Calculations on Ni dissolved in NV in P$\bar{6}$m2 (Δμ$_i$ ≤ 0 and vacancy E$_f$ ≥ 0 as the only bounds on the rich limits, no limits from other compounds) with DFT (r2SCAN) (remark: this method missed its lab check; this route is in doubt) yield an equilibrium activation energy of diffusion by N vacancies, from its most stable site (V-rich) of 4.64 eV and an equilibrium activation energy of diffusion by N vacancies, from its most stable site (N-rich) of 12.77 eV. Calculations on Bi dissolved in NNb in P$\bar{6}$m2 (Δμ$_i$ ≤ 0 and vacancy E$_f$ ≥ 0 as the only bounds on the rich limits, no limits from other compounds) with DFT (r2SCAN) (remark: this method missed its lab check; this route is in doubt) yield an equilibrium activation energy of diffusion by N vacancies, from its most stable site (Nb-rich) of 8.83 eV and an equilibrium activation energy of diffusion by N vacancies, from its most stable site (N-rich) of 16.80 eV. With optB86b-vdW on r2SCAN geometries, we obtain for dissolved In in ZrN in Fm-3m (rich limits set by the pure elements or spontaneous vacancies, ignoring other compounds) (remark: the same calculation in r2SCAN missed its lab check) an equilibrium activation energy of diffusion by N vacancies, from its most stable site (Zr-rich) of 4.84 eV and an equilibrium activation energy of diffusion by N vacancies, from its most stable site (N-rich) of 13.29 eV.